At the r²SCAN level, an O atom (bonded to 2 In and 2 Zn; 3.67 Å from the defect) at interstitial H (charge -1; as H on metal; nearest metals Zn at 1.7 Å, In at 1.8 Å, Zn at 2.8 Å, In at 2.8 Å and Ga at 2.9 Å) in amorphous-phase InGaZnO<sub>4</sub> (remark: not checked against measurements; a learned potential made the glass; usually not the lowest form at this charge; without the cell's charged background, about 0.2 eV higher per unit of positive charge; with the core hole its sign may differ) shows an initial-state oxygen 1s core-electron binding energy minus its mean value in the film without defects of -0.27 eV and an initial-state chemical shift of the O 1s XPS binding energy from the same atom's defect-free value of -0.03 eV.